Calculated properties

When an unsupported (-111) nanosheet comprising 6 cationic layers of m-Hf$_{0.5}$Zr$_{0.5}$O$_2$ (P21/c) (Hf and Zr in alternate planes, bare, doped with 1 Sr for Hf and 1 O vacancy per 44 Å² cell, dopants in the outermost cation layer) is calculated with r2SCAN+rVV10 (remark: not checked against measurements), the ECN_av(Sr) is 5.0, the mean distance from Sr to its bonded neighbours is 2.433 Å, the mean net atomic charge of Sr from Bader analysis is 1.64 e, the nearest oxygen vacancy–strontium distance is 1.92 Å and the mean change in the vectors of bonds distant from the dopant sites is 0.00 Å.